LiNbO3-type LiReO$_3$ by r2SCAN+rVV10 → density of states within about 0.2 eV of the Fermi level 0.459 states/eV per atom
Sr$_2$SiO$_4$ (Fddd, no. 70) by HISS → mean electron effective mass 0.44 m_e
Zr$_6$CuTe$_2$ (P31m, no. 157), substitutional sulfur on the tellurium site, substitution level 1/12 by r2SCAN+SOC → density of states within about 0.4 eV of the Fermi level 0.613 states/eV per atom
Ag2TeS2Se (Cmc21), (010) surface, 12.6 Å film by HSE06 → mean distance to the nearest neighbour 2.445 Å, distance between the film's outermost nuclei 10.78 Å, shortest distance between two atoms 2.359 Å
BaTi$_4$S$_8$ (R$\bar{3}$m, no. 166), substitutional selenium on the sulfur site (site 1 of 2), with 12.5% selenium by BLYP → density of states within about 0.4 eV of the Fermi level 0.574 states/eV per atom
KMnF3 (I4/mcm), Au substituting for Mn, 1 in 8 by MS-PBEl → net spin moment of the cell 4 μB, largest spin moment on one atom 4.582 μB
Y$_8$BTe$_4$S$_3$ (R$\bar{3}$m, no. 166), substitutional carbon on the sulfur site, substitution level 1/6 by r²SCAN → substitution energy 3.3 eV
YScCu$_2$Ga$_2$ (P$\bar{3}$m1, no. 164) by HSE06 → calculated band gap 0.0 eV
ordered PbS$_{0.25}$Se$_{0.25}$Te$_{0.5}$ (Pm, no. 6), neutral lead monovacancy (next to 1 S), 32-atom cell, μ$_i$ = μ$_i$(pure element) by PBEsol (remark: doubtful) → formation energy 1.4 eV
RuFeIrSi (F$\bar{4}$3m, no. 216) by PBEsol → volume 13 Å³/atom
Ba2SrS3 (Immm), (010) surface, 9.3 Å film by HSE06 → ionization energy 4.9 eV
CrIr$_3$ (P6$_3$/mmc, no. 194), (0001) slab, 8.5 Å thick film by r²SCAN → net magnetic moment 0.4 μB/atom
Sr$_2$RhH$_5$ (I4mm, no. 107) by HSE06 → calculated band gap 1.1 eV
CsCl-type RhIn (Pm-3m), Nb substituting for Rh, 1 in 16 by MACE-MPA-0 (machine-learned potential) → substitution energy 1.7 eV
YSb$_4$Te$_7$ (P$\bar{3}$m1, no. 164), substitutional tin on the antimony site (3-fold site), substitution level 1/12 by r2SCAN+D3(BJ) → density of states within about 0.4 eV of the Fermi level 0.346 states/eV per atom
LaIrAl (Pnma), neutral Al vacancy, 24-atom cell, from the pure elements by PET-OMat-S (machine-learned potential) → formation energy 2.0 eV
V2W5 (C2/m) by r2SCAN+SOC → density of states within about 0.2 eV of the Fermi level 0.419 states/eV per atom
K2CdPbO4 (P2/m), neutral K vacancy (site 1 of 2), 32-atom cell by MS-B86bl → net spin moment of the cell 1 μB, largest spin moment on one atom 0.140 μB
double perovskite Sr$_2$AlTaO$_6$ (Fm$\bar{3}$m, no. 225), substitutional iron on the tantalum site, substitution level 1/4 by r2SCAN+rVV10 → net spin moment of the cell 3 μB, largest spin moment on one atom 2.464 μB
Zr$_3$MoC$_2$N$_2$ (Cm, no. 8) by SevenNet-l3i5 (machine-learned potential) → formation energy -1.0 eV/atom
Pd$_2$Ni$_5$ (R$\bar{3}$m, no. 166) by EAM (force field) → bulk modulus 147 GPa
KSrNb$_2$O$_6$F (Immm, no. 71), neutral niobium monovacancy, supercell of 44 atoms by HISS → calculated widest gap near the Fermi level 3.130 eV, calculated gap between filled and empty levels 3.130 eV, net spin moment of the cell 1 μB, largest spin moment on one atom 0.314 μB
Ag2TeS3 (Cc), (010) surface, 11.4 Å film by r²SCAN → electron affinity 3.5 eV
TaRh$_2$ (C2/m, no. 12) by PBEsol → lattice constant a 4.687 Å, lattice constant b 8.434 Å, lattice constant c 2.799 Å, density 14.47 g/cm³, mean distance to the nearest neighbour 2.728 Å, mean distance from Rh to its 12 nearest neighbours 2.758 Å
Co$_4$Ni (Immm, no. 71), (010) slab, 7.0 Å thick film by TM → work function 4.7 eV
YScIn$_2$N$_4$ (P2$_1$/m, no. 11), (010) slab, 8.3 Å thick film by r²SCAN → electron affinity 3.8 eV
W$_2$C, (11-20) film, thickness ≈ 10 Å, V substituted for the outermost W by PBEsol → work function 3.3 eV
Sn3PbSi2 (I-4m2) by LDA → density of states within about 0.4 eV of the Fermi level 0.129 states/eV per atom
ordered YTe$_{0.5}$S$_{0.5}$ (P6$_3$/mmc, no. 194) by PET-MAD-S 1.6 (machine-learned potential) → shear modulus (Hill average) 42.88 GPa, Young's modulus (Hill average) 107.0 GPa, elastic constant C11 113.5 GPa, elastic constant C12 43.01 GPa, elastic constant C13 51.30 GPa, elastic constant C33 119.6 GPa
La$_2$ScIr$_4$Ga$_3$ (C222, no. 21), substitutional yttrium on the lanthanum site, substitution level 1/6 by MACE-MPA-0 (machine-learned potential) → substitution energy 0.1 eV
Sn$_3$Si$_{11}$ (I$\bar{4}$m2, no. 119), neutral silicon monovacancy (site 6 of 6), supercell of 28 atoms by r²SCAN → mean outward shift of the defect site's first shell of neighbours -0.144 Å, largest shift of a host atom 1.002 Å
SrMnTeO6 (P312), (11-20) surface, 7.6 Å film by HSE06 → mean distance to the nearest neighbour 1.897 Å, distance between the film's outermost nuclei 7.191 Å, shortest distance between two atoms 1.655 Å